With LAK ΔSCF on r2SCAN geometries, we obtain for an In atom (with a share of the trapped electrons; neighbours O at 2.07, 2.11 and 2.14 Å; H at 2.40 Å; nearest metal In at 2.79 Å; 2.09 Å from the defect) at an O vacancy holding one H (charge -1; as H on metal; the missing O was bonded to 2 In and 2 Zn; nearest metals Zn at 2.0 Å, Zn at 2.1 Å, In at 2.1 Å, In at 2.3 Å and In at 3.7 Å) in amorphous In-Ga-Zn oxide (In:Ga:Zn = 5:1:6) (remark: not checked against measurements; a learned potential made the glass; metals trap two of the electrons, and in HSE06 such forms are almost never as stable as charge +1; includes a lasting rearrangement of the glass; without the cell's charged background, about 0.2 eV higher per unit of positive charge) a core-level In 3d binding-energy shift (relative to its element's mean in the defect-free film) of -0.20 eV.
With r2SCAN, we obtain for gallium nitride (GaN) [P6₃mc, No. 186] (hexagonal wurtzite, stretched by the same strain along both axes in (10-10), thickness unconstrained) a strain energy (at 0.8% biaxial strain) of 1.7 meV/atom, a strain energy (at 2% biaxial strain) of 10.9 meV/atom, a strain energy (at 4% biaxial strain) of 42.9 meV/atom, a strain energy (at 6% biaxial strain) of 93.4 meV/atom, a strain energy (at 8% biaxial strain) of 160.1 meV/atom and a strain energy (at 10% biaxial strain) of 239.9 meV/atom.
With r2SCAN, we obtain for a defect pair of an aluminum dopant on a gallium site and the oxygen self-interstitial in β-gallium oxide [C2/m, No. 12] (charge state 0, Ga site with 6 O neighbours at 1.94–2.07 Å and O site with 3 Ga neighbours at 1.84–1.94 Å) a Bader charge of Ga (one atom 2.7 Å from the defect's centre) of 1.95 e, a Bader charge of O (one atom 2.9 Å from the defect's centre) of -1.30 e, a Bader charge of O (one atom 3.1 Å from the defect's centre) of -1.29 e, a Bader charge of O (one atom 3.3 Å from the defect's centre) of -1.41 e, a Bader charge of Ga (one atom 3.4 Å from the defect's centre) of 1.93 e and a Bader charge of O (mean over 3 atoms 3.7 Å from the defect's centre) of -1.29 e.
With rev-vdW-DF2, we obtain for Ru(CH3C(O)CC(CH3)O) adsorbed on Ru/Si-terminated CsCl-type RuSi(110) (remark: this method missed its lab check) a formation energy (against Ru(s), CH4(g), H2O(g) and H2(g)) of 5.99 eV.
Calculations on the intermediate in the aqueous oxidation of the Ge-H bond of Ge(SiH3)2F-H (a cluster model of SiGe) by peracetic acid (3 further explicit waters, etchant at 1 mol/L, multistep oxidation; at this point: adduct) with B3LYP-D4/C-PCM yield a Ge-H distance (bond to the leaving group) of 1.539 Å, a Ge-O distance (new bond) of 2.448 Å and an angle between the new bond and the bond to the leaving group of 81 degrees.
Calculations on the gas-phase ion-pair formation e⁻ + FeBr(CO)2 → FeBr(CO)⁻ + CO⁺ + e⁻ with ωB97M-V//ωB97X-D3(BJ) (remark: not checked against measurements; unsure, as CCSD(T) disagrees; a ground state's spin is unsure; spin-contaminated) yield a thermochemical threshold energy at 0 K of 13.53 eV.
Calculations on a defect pair of a nitrogen dopant on an oxygen site and an oxygen vacancy in rutile tin dioxide [P4₂/mnm, No. 136] (charge-state-specific ground-state geometry) with HSE06 (remark: the supercell may bias an open shell's anisotropy; not checked against measurements) yield a change in formation energy at a hydrostatic volume change of -1.5% (charge +2, Fermi level at the valence band top) of 72 meV, a change in formation energy at a hydrostatic volume change of +1.5% (charge +2, Fermi level at the valence band top) of -82 meV, a change in formation energy at -2% biaxial strain in the (001) plane (charge +2, Fermi level at the valence band top) of -21 meV, a change in formation energy at +2% biaxial strain in the (001) plane (charge +2, Fermi level at the valence band top) of -64 meV, a change in formation energy at -1% strain under uniaxial stress along [100] (charge +2, Fermi level at the valence band top) of -4 meV and a change in formation energy at +1% strain under uniaxial stress along [100] (charge +2, Fermi level at the valence band top) of -11 meV.
With rev-vdW-DF2, we obtain for PH₃ on Ru(0001) (remark: this method missed its lab check; some starts fell apart, so it may be short-lived) an adsorption energy (negative if bound) of -1.64 eV.
Calculations on hydroxylated α-Al2O3(0001), with 15.3 bridging OH per nm², after adsorbing 4.4 HF per nm² (1.37 nm² cell) with r2SCAN+rVV10 (remark: a rebuilt layer, which a real surface needn't reach) yield a shift of the vacuum level from the unmodified surface (against the potential deep in the slab) of 1.31 eV.
With rev-vdW-DF2//r2SCAN+rVV10, we obtain for the reaction 1/2 H2(g) → H(surface) on initially bare Si(100), with buckled dimers (p(2×2)), after adsorbing 6.8 H per nm² (1.18 nm² cell) (remark: r2SCAN+rVV10 missed its lab check on metals) a mean reaction energy (from zero up to this coverage) of -0.95 eV and a mean reaction energy (from 5.1 per nm² up to this coverage) of -0.98 eV.
With r2SCAN+rVV10, we obtain for the reaction O-H* + HfCp2Cl2 → O-Hf(C5H5)2Cl* + HCl (HfCp2Cl2 = dichlorobis(cyclopentadienyl)hafnium) at a full inhibitor layer of acetic acid (bound by AcOH + OH* → C2H3O2* + H2O; 6.7 per nm²), less one molecule per cell, on amorphous HfO₂ with 6.7 OH/nm² (1.19 nm² surface unit cell) (remark: not checked against measurements; a surface atom is drawn up, over an unknown barrier; one patch of a glass that a learned potential made) a reaction energy (from the separated reactants to the adsorbed products) of 0.09 eV and a reaction energy (from the separated reactants to the separated products) of 0.37 eV.
With r2SCAN-D4//ωB97X-D3(BJ), we obtain for the dissociative (e,2e) reaction of gas-phase HfCl yielding Hf⁺ and atomic Cl (remark: not checked against measurements; includes a large, rough spin-orbit shift; an atom's spin-orbit lowering may be too small) a thermochemical threshold energy at 0 K of 11.66 eV.
With r2SCAN-D4//ωB97X-D3(BJ), we obtain for gaseous TiF(NMe2)⁻ (doublet, anion of: (dimethylamido)fluorotitanium) an electronic energy of the quartet relative to the doublet of 0.17 eV.
Calculations on Si₀.₅Ge₀.₅(100) with Si–OH and Ge–H on every dimer, alternating sides along the dimer row with PBEsol ΔSCF on r2SCAN+rVV10 geometries (remark: one random arrangement of the alloy; a 3p hole stands in for the 3d one) yield a core-level Ge 3d5/2 binding energy (interior line, about 6 Å deep, from the vacuum level, calibrated to one measured line) of 33.37 eV.
Calculations on Au on C's site in TaC [Fm-3m] with RPBE on r2SCAN geometries (remark: not checked against measurements) yield a solution energy (against bulk Au and diamond) of 5.39 eV.
Calculations on the gas-phase ion-pair formation e⁻ + Ru(allyl)2(CO)2 → Ru(allyl)2(CO)⁻ + CO⁺ + e⁻ with r2SCAN-D4//ωB97X-D3(BJ) (remark: not checked against measurements) yield a thermochemical threshold energy at 0 K of 14.68 eV.